Within DFT (r2SCAN), Ni$_{14}$CoMg in Amm2 is found to have a spontaneous magnetization of 0.74 T and a spin polarisation at the Fermi level of -72 %.